Simulation summary

Crystal; Space group; System; Method; Remark; Result
W2RuCuAl4; Pmm2; -; TM; -; near-Fermi-level density of states (DOS, window half-width ≈ 0.4 eV) 0.523 states/eV per atom
MnGa2; P4/mmm; Mo substituting for Mn, 25% Mo; PBEsol+SOC; -; "near-Fermi-level density of states (DOS, window half-width ≈ 0.4 eV) 0.553 states/eV per atom; net magnetic moment of the simulation cell (spin only) 5.287 Bohr magnetons; largest single-site spin moment (m_max) 2.634 Bohr magnetons; max. abs. orbital moment on a single atom 0.002 Bohr magnetons"
Sc5Pd4Si6; C2/m; substitutional W impurity at the Sc site (W_Sc) (12-fold site), substitution level 1/10; GGA-PBEsol; -; near-Fermi-level density of states (DOS, window half-width ≈ 0.4 eV) 0.405 states/eV per atom
MgTiFe4; F-43m; neutral Ti vacancy (V_Ti), 24-atom supercell; GGA-PBEsol; doubtful; "near-Fermi-level density of states (DOS, window half-width ≈ 0.4 eV) 0.925 states/eV per atom; spin polarization P close to the Fermi level -3.03 %; net magnetic moment of the simulation cell (spin only) 22.13 Bohr magnetons; largest single-site spin moment (m_max) 1.619 Bohr magnetons"
CrFe4Ir; F-43m; substitutional Pt impurity at the Ir site (Pt_Ir), substitution level 1/4; GGA-PBEsol; doubtful; "near-Fermi-level density of states (DOS, window half-width ≈ 0.4 eV) 0.888 states/eV per atom; spin polarization P close to the Fermi level 2.68 %; net magnetic moment of the simulation cell (spin only) 21.98 Bohr magnetons; largest single-site spin moment (m_max) 2.102 Bohr magnetons"
Ca3LaSn12; P4/mmm; -; r²SCAN; -; near-Fermi-level density of states (DOS, window half-width ≈ 0.4 eV) 0.426 states/eV per atom
TiIrCoAl; F-43m; -; r2SCAN+rVV10; -; "near-Fermi-level density of states (DOS, window half-width ≈ 0.4 eV) 0.294 states/eV per atom; spin polarization P close to the Fermi level 96.37 %; largest single-site spin moment (m_max) 1.287 Bohr magnetons"
Co10NiCu; P3m1; substitutional Ru impurity at the Co site (Ru_Co) (site 2 of 10), 10% Ru-doped; HSE; -; "near-Fermi-level density of states (DOS, window half-width ≈ 0.4 eV) 0.343 states/eV per atom; spin polarization P close to the Fermi level -17.59 %; net magnetic moment of the simulation cell (spin only) 19.04 Bohr magnetons; largest single-site spin moment (m_max) 2.106 Bohr magnetons"
ordered Hf0.5Zr0.5As0.5P0.5; P-6m2; substitutional Se impurity at the P site (Se_P), substitution level 1/8; SG4; -; near-Fermi-level density of states (DOS, window half-width ≈ 0.4 eV) 0.290 states/eV per atom
TaCo6Al; P-6m2; neutral Ta-on-Co antisite defect (Ta_Co) (site 1 of 2), 24-atom supercell; N12; -; "near-Fermi-level density of states (DOS, window half-width ≈ 0.4 eV) 1.312 states/eV per atom; spin polarization P close to the Fermi level -6.86 %; net magnetic moment of the simulation cell (spin only) 3.375 Bohr magnetons; largest single-site spin moment (m_max) 0.422 Bohr magnetons"
MgNi3; P-4m2; neutral Ni vacancy (V_Ni) (16-fold site), 24-atom supercell; HISS; -; near-Fermi-level density of states (DOS, window half-width ≈ 0.4 eV) 0.557 states/eV per atom
Ta2NbSi2; P4/mbm; Mn substituting for Nb, 1 in 6; r²SCAN; -; "near-Fermi-level density of states (DOS, window half-width ≈ 0.4 eV) 0.459 states/eV per atom; spin polarization P close to the Fermi level -2.29 %; net magnetic moment of the simulation cell (spin only) 4.076 Bohr magnetons; largest single-site spin moment (m_max) 3.584 Bohr magnetons"
Ba3Ti2S7; I4/mmm; neutral Ba vacancy (V_Ba) (12-fold site), 24-atom supercell; GGA-PBEsol; -; near-Fermi-level density of states (DOS, window half-width ≈ 0.4 eV) 0.412 states/eV per atom
Y5Ge3O; P6_3/mcm; substitutional La impurity at the Y site (La_Y) (8-fold site), substitution level 1/20; r²SCAN; -; near-Fermi-level density of states (DOS, window half-width ≈ 0.4 eV) 0.381 states/eV per atom
Cs2NaNbOF5; I4mm; neutral Cs vacancy (V_Cs), 30-atom supercell; HSE; doubtful: the average over energy may be far from the value at the Fermi level itself, and can even change the other way; near-Fermi-level density of states (DOS, window half-width ≈ 0.4 eV) 0.287 states/eV per atom
Hf2CN; R3m; -; r²SCAN; -; near-Fermi-level density of states (DOS, window half-width ≈ 0.4 eV) 0.305 states/eV per atom